r²SCAN gives the (111) surface of YbRh (Pm-3m) (ending in half a plane of Rh over Yb) an E_surf of 1.51 J m-2. HSE06 predicts that Cl at the O position (Cl_O) in Zn2BeO3 (Imm2) (site multiplicity 2, Wyckoff letter b, coordinates 0, 0.5, 0.3) has a (0/+) donor level above the valence band of 3.52 eV and a (0/+) donor level below the conduction band of 0.06 eV. HSE06 gives the H-Cl pair (H_i–Cl_Se) in ZnSe (remark: shallow levels aren't counted) a min. stable charge state of 0 e. r²SCAN with HSE06 band edges gives a vacancy on the Mn sublattice (V_Mn) in MnP4 (Cc) (crystallographic site 4a located at 0.22, 0.23, 0.22) (remark: further charges may be stable) a (2−/−) double acceptor level above the valence band of 1.14 eV and a (2−/−) double acceptor level below the conduction band of 0.58 eV. r²SCAN predicts that a random alloy of Mn0.25Zn0.75Pd (P4/mmm) has an average magnitude of the local Mn spin moment (atomic spheres) of 4.12 μ_B. r²SCAN with HSE06 band edges gives Cl at the O position (Cl_O) in TiAs2O7 (C2/c) (8f site at (0.24, 0.01, 0.92), most favorable growth conditions for the defect) (remark: further charges may be stable) a charge-state +1 formation energy (EF at the VB maximum) of -0.96 eV. r²SCAN+U gives the (0001) surface of Ca4MnF10 (R-3m) (ending in F over Ca, F, F, Ca, F and F) a μ_loc (topmost Mn atoms) of 4.36 μ_B. r²SCAN gives the Ba2TaN3(010) surface (C2/c) (outermost layer 2 Ba, subsurface 2 N, 2 Ba and 2 N) an occupied surface-state energy relative to the VBM of 0.11 eV and a tensile surface stress τ averaged over in-plane directions of 1.1 N/m. r²SCAN with HSE06 band edges gives Si at the B position (Si_B) in AgBO2 (Cc) (in equilibrium with the host's decomposition products) a formation energy ΔEf with the Fermi level at the center of the bandgap of 3.32 eV. r²SCAN with HSE06 band edges predicts that the H interstitial (H_i) in trigonal K2GeF6 (in the growth regime where the defect forms most readily) has a charge-state +1 formation energy (EF at the VB maximum) of -3.44 eV, a charge-state 0 formation energy (EF at the VB maximum) of 3.31 eV and a charge-state -1 formation energy (EF at the VB maximum) of 9.11 eV. r²SCAN predicts that the BaIr2P2(101) surface (I4/mmm) (outermost layer P, subsurface Ir) has a vacuum work function of 3.92 eV. HSE06 gives a vacancy on the Zn sublattice (V_Zn) in ZnGa2S4 (P-42m) (remark: further charges may be stable) a (0/2+) transition level above the valence band of 0.92 eV, a (0/2+) transition level below the conduction band of 2.26 eV, a (2−/0) transition level above the valence band of 1.56 eV and a (2−/0) transition level below the conduction band of 1.62 eV.